DFT results

DFT-r2SCAN gives an O atom (bonded to 1 In and 3 Zn; 2.79 Å from the defect) at an O vacancy (charge +2; the missing O was bonded to 1 In and 3 Zn; nearest metals Zn at 1.6 Å, Zn at 2.2 Å, Zn at 2.2 Å, In at 3.2 Å and In at 3.3 Å) in a-InZnO (In:Zn = 1:2) (remark: not checked against measurements; a learned potential made the glass; includes a lasting rearrangement of the glass; without the cell's charged background, about 0.2 eV higher per unit of positive charge; with the core hole its sign may differ) an initial-state ΔBE(O 1s) vs. the O mean in the defect-free film of 0.34 eV and an initial-state O 1s core-level binding energy shift relative to the same atom in the defect-free structure of 0.39 eV. DFT-r2SCAN gives the F–H complex (F_{O}–H_{i}) in alpha-quartz SiO2 (net spin 0 μB at charge +2 and 1 μB at charge +1, in a metastable form at charge +1) (remark: one charge is never the lowest (negative U); the pair isn't bound at some charges; this method missed its lab check) a trap level E_t − E_v (+1/+2) of 3.87 eV and a trap depth E_c − E_t (+1/+2) of 2.74 eV. r2SCAN on r2SCAN+rVV10 geometries gives an I atom (in I3Ti; bonded to Ti, and to Hf of the surface) of reacted TiI4 (split into I3Ti (on Hf and O) and I (on Hf)) on clean (-111) face of HfO2 in the monoclinic phase (coverage 0.76 per nm²) (remark: other products may be lower) a ground-state Bader charge of I of -0.52 e, a Bader atomic charge q(I) in the core-hole final state, hole charge counted of 0.08 e and a ΔN_Bader of the adsorbate (core-hole state minus ground state, overestimates charge transfer) of 0.23. r2SCAN+rVV10 predicts that Hf(NMe2)4 adsorbed on β-Si3N4(10-10) with 4.5 NH2 and 4.5 NH per nm² (coverage 0.76 per nm², intact) has a surface preparation energy (distortion to the adsorption geometry) of 0.82 eV, an adsorbate deformation energy of 1.44 eV, a ΔE_int of the deformed adsorbate and slab of -3.43 eV and a nonlocal correlation contribution to the adsorption energy (dispersion) of -0.78 eV. ωB97M-V//ωB97X-D3(BJ) gives the gas-phase dissociative ionization e⁻ + ScCp2Br → ScCp2 + Br⁺ + 2 e⁻ (remark: not checked against measurements) a thermochemical onset at 0 K of 15.97 eV. r2SCAN ΔSCF on r2SCAN+rVV10 geometries predicts that a C atom (bonded to 2 H and 2 C; C-C 1.51 to 1.52 Å) of intact adsorbed BuNH2 on adsorbate-free W(110) (coverage 0.88 per nm²) (remark: its lab check passed, but had no case like this) has an E_B(C 1s) (E_F = 0, calibrated to one experimental line) of 284.90 eV. DFT-r2SCAN gives CdSe:Br (wurtzite, P6₃mc) with Br replacing 1.39% of the Se atoms (2.4×10²⁰ cm⁻³) (periodic array of neutral dopants, at the undoped r2SCAN+rVV10 lattice, no spin-orbit coupling) (remark: not checked against measurements) a free-electron density normalized to the dopant density (n/N_dop) of 1. r2SCAN+rVV10 gives the reaction Si2Cl6(g) → Si2Cl5* + Cl* (dissociative adsorption) at two bonded surface atoms (bare Ge and bare Ge) on H-covered Ge(110) surface, apart from the reacting sites (1.36 nm² cell) a r(Si-Ge), bond formed, in the product geometry of 2.43 Å and a r(Cl-Ge), bond formed, in the product geometry of 2.21 Å. DD-r2SCAN + one-dimensional multiphonon theory with HSE06 coupling gives Al on C's site in 4H-SiC (P63mc) (on the quasi-cubic site of C, net spin 1 μB at charge +2 and 2 μB at charge +1, in a metastable form at charge +1) (remark: the same atoms are lower as another defect; the spin is unsure; other routes probably dominate; such values missed their lab check badly, and real capture can be far faster) an electron capture cross section by direct multiphonon emission at 300 K for the defect in charge state +2 of 6.2e-21 cm². ωB97M-V/C-PCM//B3LYP-D4 gives Si-Ge bond breaking by HF2⁻(aq) in SiGe modeled as a SiH2(GeH3)-GeH3 cluster (4 further explicit waters, etchant at 1 mol/L, associative path) (remark: this method missed its lab check; no saddle was found, so a constrained structure stands in for it; in ωB97M-V/SMD it lies below a neighboring minimum, so is no barrier from that side) a ΔG of TS2 vs. separated reactants (Si–Ge cleavage, 25 °C) of 72.1 kJ mol⁻¹. DFT-r2SCAN gives Na on Ca's site next to Na on Ca's site in CaF2 (Fm-3m) (in its lowest form at each charge) (remark: the spin is unsure; the supercell may bias an open shell's anisotropy; not checked against measurements) a biaxial strain coefficient of the defect formation energy ((001) plane, tensile positive), lowest value over all orientations, charge state 0 of -108 meV/%, a (dE_f/dε_∥)_max over orientations, (001) biaxial strain, tension positive, q = 0 of 16 meV/%, a strain sensitivity of the defect formation energy under [110] uniaxial tensile stress, signed minimum over orientations (q = 0) of -42 meV/% and a strain sensitivity of the defect formation energy under [110] uniaxial tensile stress, signed maximum over orientations (q = 0) of 8 meV/%. r2SCAN ΔSCF on r2SCAN+rVV10 geometries gives a surface Al atom (bonded to 6 Al, and to C of the adsorbate; 0.5 Å above the adsorbate-free surface's top heavy atom) beside the adsorbed product of the step Pt(MeCp)Me3 → Pt(MeCp)Me2* + Me* on adsorbate-free Al(111) (coverage 0.91 per nm²) (remark: its lab check passed, but had no case like this; the product may have lower forms) an E_B(Al 2p3/2) (E_F = 0, calibrated to one experimental line) of 72.54 eV, an E_B(Al 2p3/2) − E_B(substrate Al 2p3/2) of -0.11 eV, an initial-state contribution to the substrate-referenced aluminum 2p3/2 binding-energy shift of -0.19 eV and an Al 2p3/2 final-state shift vs. the substrate line of 0.08 eV. r2SCAN+rVV10 with PBEsol's Born charges and ε∞ predicts that a perovskite cell of 8 BaTiO3 units with co-substitution of 2 Ba by Na and 2 Ti by Nb (one quasi-random cell, stress-free, space group Cm, pseudocubic axes a ≤ b ≤ c, single domain at 0 K and fixed strain) (remark: this method missed its lab check; the cell is polar, so this may be a frozen ferroelectric's response; its force constants are noisier than usual) has a mean static relative permittivity of 96.6, a total (electronic + ionic) dielectric constant along a of 123, a static permittivity ε_b of 123 and a total (ionic + electronic) dielectric constant in the c direction of 43.5. HISS predicts that a Cl dopant on an O site (Cl_{O}) in cubic Y2O3 (Ia-3, no. 206) (net spin 0 μB at charge +1 and 1 μB at charge 0) (remark: the host also self-traps holes; such values missed their lab check) has a free-to-bound emission linewidth at 0 K (hole capture in charge state 0) of 0.57 eV. RPBE//rev-vdW-DF2 predicts that HCO adsorbed on Rh(111) precovered with 3.0 PF3 per nm² (1.01 nm² cell) (remark: the same calculation in rev-vdW-DF2 missed its lab check on clean surfaces) has a formation energy relative to CH4(g), H2O(g) and H2(g) of 1.99 eV. PBEsol on r2SCAN geometries predicts that tantalum in place of an molybdenum atom in amorphous Mo2C (mean over sites) (remark: not checked against measurements; a learned potential made the glass; sites were chosen for an easy hop of the host's atom) has a vacancy binding energy, E_b, with a neighbouring Mo vacancy (positive if attractive) of 0.09 eV, a ΔE‡ for the hop into a neighboring Mo vacancy of 0.82 eV and a difference in vacancy-mediated diffusion activation energy from Mo self-diffusion, taken as barrier difference less vacancy binding energy of -0.26 eV.